First-principles data

Task: estimate the r2SCAN shifted to the HSE06 gap result for the terbium tin sulfide Tb2SnS5 (Pbam, orthorhombic) (remark: 4f levels left out).
Answer: computed energy difference ΔE (absorption onset minus band gap) 0.55 eV, direct-transition absorption onset at α = 10 × 10⁴ cm⁻¹ 2.44 eV, direct absorption coefficient at 589 nm 3.2 per μm and theoretical maximum power conversion efficiency of a 0.5 μm thick solar cell from direct absorption 20.6 %

Q: What does r2SCAN shifted to the HSE06 gap give for the hafnium titanium platinum antimonide HfTi2Pt4Sb4 (I-42m, tetragonal)?
A: The computed energy difference ΔE (absorption onset minus band gap) is 0.45 eV, the direct-transition absorption onset at α = 10 × 10⁴ cm⁻¹ is 2.20 eV, the direct absorption coefficient at 589 nm is 3.8 per μm and the theoretical maximum power conversion efficiency of a 0.5 μm thick solar cell from direct absorption is 17.1 %.

Q: What does r2SCAN shifted to the HSE06 gap give for the lithium manganese neptunium sulfide Li2MnNpS4 (P2/m, monoclinic)?
A: The computed energy difference ΔE (absorption onset minus band gap) is 0.25 eV, the direct-transition absorption onset at α = 10 × 10⁴ cm⁻¹ is 2.32 eV, the direct absorption coefficient at 589 nm is 6.2 per μm and the theoretical maximum power conversion efficiency of a 0.5 μm thick solar cell from direct absorption is 19.9 %.

Task: estimate the r2SCAN+rVV10 shifted to the HSE06 gap result for Ta3TeI3Br4 (P3m1, trigonal).
Answer: computed energy difference ΔE (absorption onset minus band gap) 0.00 eV, direct-transition absorption onset at α = 10 × 10⁴ cm⁻¹ 1.83 eV, direct absorption coefficient at 589 nm 1.3 per μm and theoretical maximum power conversion efficiency of a 0.5 μm thick solar cell from direct absorption 32.0 %

Q: What does r2SCAN+U shifted to the HSE06 gap give for the cobalt aluminum tungsten oxide CoAlW2O8 (P-1, triclinic)?
A: The computed energy difference ΔE (absorption onset minus band gap) is 0.23 eV, the direct-transition absorption onset at α = 10 × 10⁴ cm⁻¹ is 3.24 eV, the direct absorption coefficient at 589 nm is 1.6 per μm and the theoretical maximum power conversion efficiency of a 0.5 μm thick solar cell from direct absorption is 22.4 %.

Q: What does r2SCAN shifted to the HSE06 gap give for the silver vanadium fluoride AgVF6 (R-3, rhombohedral)?
A: The computed energy difference ΔE (absorption onset minus band gap) is 0.00 eV, the direct-transition absorption onset at α = 10 × 10⁴ cm⁻¹ is 2.24 eV, the direct absorption coefficient at 589 nm is 0.00 per μm and the theoretical maximum power conversion efficiency of a 0.5 μm thick solar cell from direct absorption is 16.5 %.

Q: What does r2SCAN shifted to the HSE06 gap give for double perovskite Ca3ReO6?
A: The computed energy difference ΔE (absorption onset minus band gap) is 0.05 eV, the direct-transition absorption onset at α = 10 × 10⁴ cm⁻¹ is 1.44 eV, the direct absorption coefficient at 589 nm is 17 per μm and the theoretical maximum power conversion efficiency of a 0.5 μm thick solar cell from direct absorption is 24.5 %.

Task: estimate the r2SCAN shifted to the HSE06 gap result for the strontium bismuth copper sulfide SrBiCuS3 (Pnma, orthorhombic).
Answer: computed energy difference ΔE (absorption onset minus band gap) 0.32 eV, direct-transition absorption onset at α = 10 × 10⁴ cm⁻¹ 2.70 eV, direct absorption coefficient at 589 nm 0.29 per μm and theoretical maximum power conversion efficiency of a 0.5 μm thick solar cell from direct absorption 16.3 %

Q: What does r2SCAN shifted to the HSE06 gap give for the calcium cobalt hafnium nitride CaCoHf2N4 (Cmcm, orthorhombic)?
A: The computed energy difference ΔE (absorption onset minus band gap) is 0.45 eV, the direct-transition absorption onset at α = 10 × 10⁴ cm⁻¹ is 1.62 eV, the direct absorption coefficient at 589 nm is 37 per μm and the theoretical maximum power conversion efficiency of a 0.5 μm thick solar cell from direct absorption is 20.3 %.

Q: What does r2SCAN shifted to the HSE06 gap give for the barium vanadium sulfide BaVS3 (Cc, monoclinic)?
A: The computed energy difference ΔE (absorption onset minus band gap) is 0.09 eV, the direct-transition absorption onset at α = 10 × 10⁴ cm⁻¹ is 2.31 eV, the direct absorption coefficient at 589 nm is 0.12 per μm and the theoretical maximum power conversion efficiency of a 0.5 μm thick solar cell from direct absorption is 18.5 %.

Task: estimate the r2SCAN+U+rVV10 shifted to the HSE06 gap result for the cesium cobalt ruthenium chloride CsCoRuCl6 (C2, monoclinic).
Answer: computed energy difference ΔE (absorption onset minus band gap) 0.13 eV, direct-transition absorption onset at α = 10 × 10⁴ cm⁻¹ 3.70 eV, direct absorption coefficient at 589 nm 0.00 per μm and theoretical maximum power conversion efficiency of a 0.5 μm thick solar cell from direct absorption 9.3 %

Task: estimate the r2SCAN shifted to the HSE06 gap result for YZnAsS (R-3m, rhombohedral).
Answer: computed energy difference ΔE (absorption onset minus band gap) 0.94 eV, direct-transition absorption onset at α = 10 × 10⁴ cm⁻¹ 2.46 eV, direct absorption coefficient at 589 nm 5.3 per μm and theoretical maximum power conversion efficiency of a 0.5 μm thick solar cell from direct absorption 12.2 %